A sheet of OsTlOCl4 (space group C2/m) (1 layer) was studied in r2SCAN+rVV10, where its mean nearest-neighbour (NN) spacing equals 2.316 Å, its geometric thickness (center to center of the outermost atoms) equals 3.277 Å, its unit-cell parameter a equals 3.677 Å and its length of lattice vector b equals 7.266 Å.